DFT results

Sc₈ZrN₆ in R3̄, rhombohedral by DFT (r2SCAN) -> mass per unit volume 4.16 g/cm3, energy relative to the most stable decomposition products 30 meV/atom, E_coh per atom 6.18 eV/atom, DOS(E_F) 0.33 per eV per atom
BaSn₂P₂ in R3̄m, rhombohedral by DFT (r2SCAN) -> mass per unit volume 5.20 g/cm3, energy relative to the most stable decomposition products 25 meV/atom, E_coh per atom 3.65 eV/atom
Zn₂SiS₄ in I4̄2m, tetragonal by DFT (r2SCAN) -> mass per unit volume 3.29 g/cm3, energy relative to the most stable decomposition products 5 meV/atom, E_coh per atom 3.66 eV/atom
ordered Mg₀.₅Hg₀.₅Te in I4̄2d, tetragonal by DFT (r2SCAN) -> mass per unit volume 5.72 g/cm3, energy relative to the most stable decomposition products 13 meV/atom
SrP₆N₁₂H₄ in Cmce, orthorhombic by r2SCAN+rVV10 -> mass per unit volume 3.04 g/cm3, energy relative to the most stable decomposition products -12 meV/atom, E_coh per atom 4.64 eV/atom
MgAu₃ in Pm3̄m, cubic by DFT (r2SCAN) -> mass per unit volume 14.77 g/cm3, energy relative to the most stable decomposition products 18 meV/atom, E_coh per atom 3.39 eV/atom, DOS(E_F) 0.29 per eV per atom
Sc₃PbC in Pm3̄m, cubic by DFT (r2SCAN) -> mass per unit volume 6.26 g/cm3, energy relative to the most stable decomposition products -50 meV/atom, E_coh per atom 5.31 eV/atom, DOS(E_F) 0.51 per eV per atom
Hf₂BC in Cmcm, orthorhombic by DFT (r2SCAN) -> mass per unit volume 12.28 g/cm3, energy relative to the most stable decomposition products 45 meV/atom, DOS(E_F) 0.27 per eV per atom
Th₂SI₂ in R3̄m, rhombohedral by optB88-vdW -> mass per unit volume 7.71 g/cm3, energy relative to the most stable decomposition products -10 meV/atom, DOS(E_F) 0.53 per eV per atom
Ac₂Ga₂Te in R3̄m, rhombohedral by r2SCAN+D4 -> mass per unit volume 7.91 g/cm3, energy relative to the most stable decomposition products -48 meV/atom, DOS(E_F) 0.24 per eV per atom
B8 beryllium selenide by r2SCAN+rVV10 -> mass per unit volume 4.96 g/cm3, energy relative to the most stable decomposition products 544 meV/atom, E_coh per atom 3.69 eV/atom; vs experiment: BeSe (F-43m): cohesive energy = 725 kJ/mol (heats of formation); BeSe (sphalerite, F-43m): density = 4.315 g/cm³
La₂Sc₂Ga₂O in I4/mmm, tetragonal by DFT (r2SCAN) -> mass per unit volume 5.51 g/cm3, energy relative to the most stable decomposition products -80 meV/atom, E_coh per atom 4.93 eV/atom, DOS(E_F) 0.33 per eV per atom
β-Sr₂GeN₂ by r2SCAN+rVV10 -> mass per unit volume 4.94 g/cm3, energy relative to the most stable decomposition products 8 meV/atom, E_coh per atom 4.38 eV/atom, DOS(E_F) 0.05 per eV per atom
Cd₂SnSiAs₄ in I4̄, tetragonal by DFT (r2SCAN) -> mass per unit volume 5.34 g/cm3, energy relative to the most stable decomposition products 3 meV/atom, E_coh per atom 2.89 eV/atom
ordered CdSe₀.₈S₀.₂ in I4̄, tetragonal by r2SCAN+rVV10 -> mass per unit volume 5.46 g/cm3, energy relative to the most stable decomposition products 2 meV/atom, E_coh per atom 2.79 eV/atom
GdTa3O9 in P21/m by DFT (r2SCAN) -> mass per unit volume 8.58 g/cm3, energy relative to the most stable decomposition products -1 meV/atom, E_coh per atom 7.41 eV/atom
Tb₃GaC in Pm3̄m, cubic by DFT (r2SCAN) -> mass per unit volume 8.01 g/cm3, energy relative to the most stable decomposition products -22 meV/atom, DOS(E_F) 0.13 per eV per atom
Co3Ni13 in Amm2 by r2SCAN+rVV10 -> mass per unit volume 9.34 g/cm3, energy relative to the most stable decomposition products 39 meV/atom, E_coh per atom 4.90 eV/atom, DOS(E_F) 1.31 per eV per atom
V₆AlGe in Pm3̄, cubic by DFT (r2SCAN) -> mass per unit volume 6.24 g/cm3, energy relative to the most stable decomposition products 53 meV/atom, E_coh per atom 4.72 eV/atom, DOS(E_F) 1.09 per eV per atom
ZnBeGe2N4 in I-4 by r2SCAN+rVV10 -> mass per unit volume 5.63 g/cm3, energy relative to the most stable decomposition products 37 meV/atom, E_coh per atom 4.68 eV/atom
BiCuTe₂ in P3m1, trigonal by r2SCAN+rVV10 -> mass per unit volume 7.53 g/cm3, energy relative to the most stable decomposition products 42 meV/atom, E_coh per atom 3.07 eV/atom
Ba₂NbN₃ in C2/c, monoclinic by DFT (r2SCAN) -> mass per unit volume 5.62 g/cm3, energy relative to the most stable decomposition products -116 meV/atom, E_coh per atom 5.40 eV/atom
Cs₂Se₅ in P2₁2₁2₁, orthorhombic by r2SCAN+rVV10 -> mass per unit volume 4.52 g/cm3, energy relative to the most stable decomposition products -9 meV/atom, E_coh per atom 2.90 eV/atom
SrGeTeO₆ in P312, trigonal by DFT (r2SCAN) -> mass per unit volume 5.25 g/cm3, energy relative to the most stable decomposition products -62 meV/atom, E_coh per atom 4.74 eV/atom
Lu₂Ni₁₂As₇ in P6̄, hexagonal by DFT (r2SCAN) -> mass per unit volume 9.35 g/cm3, energy relative to the most stable decomposition products -6 meV/atom, E_coh per atom 4.54 eV/atom, DOS(E_F) 0.52 per eV per atom
tarbuttite (zinc hydroxyphosphate) by DFT (r2SCAN) -> mass per unit volume 4.15 g/cm3, energy relative to the most stable decomposition products -18 meV/atom, E_coh per atom 4.44 eV/atom; vs experiment: density = 4.15 g/cm³ (tarbuttite, single crystal, colourless natural crystals)
ScTe (scandium monotelluride) in P6₃/mmc, hexagonal by DFT-PBEsol -> mass per unit volume 5.88 g/cm3, energy relative to the most stable decomposition products 9 meV/atom, DOS(E_F) 0.52 per eV per atom; vs experiment: ScTe (hexagonal, P63/mmc): density = 5.65 g/cm³ (298 K)
Al₄SiO₈ in C2/m, monoclinic by DFT (r2SCAN) -> mass per unit volume 3.55 g/cm3, energy relative to the most stable decomposition products 61 meV/atom, E_coh per atom 6.40 eV/atom; vs experiment: Al4SiO8 (2:1 mullite, Pbam): density = 3.125 g/cm³ (298 K, X-ray diffraction)
Y₃InS₆ in R3, rhombohedral by DFT (r2SCAN) -> mass per unit volume 3.87 g/cm3, energy relative to the most stable decomposition products 46 meV/atom, E_coh per atom 5.20 eV/atom
Y2NiGaSi5 in Amm2 by DFT (r2SCAN) -> mass per unit volume 4.59 g/cm3, energy relative to the most stable decomposition products 136 meV/atom, E_coh per atom 4.84 eV/atom, DOS(E_F) 0.37 per eV per atom
Ti2NbGe2 in P4/mbm by DFT (r2SCAN) -> mass per unit volume 6.87 g/cm3, energy relative to the most stable decomposition products 19 meV/atom, E_coh per atom 5.39 eV/atom, DOS(E_F) 0.47 per eV per atom
ordered Mg₀.₇₅Cd₀.₂₅S in P4̄3m, cubic by DFT (r2SCAN) -> mass per unit volume 2.80 g/cm3, energy relative to the most stable decomposition products 22 meV/atom, E_coh per atom 3.68 eV/atom